First-principles data

Crystal; Symmetry; Theory; Result
CCa₂Cl₂N₂; C2/m; r2SCAN; V/N 18.3 Å³/atom
IrPY₂; Amm2; r2SCAN; "optical absorption per unit volume of a small spherical particle in water between 400 and 700 nm 12 μm²/μm³; optical absorption per unit volume of a small spherical particle in water between 700 and 1350 nm 5.8 μm²/μm³"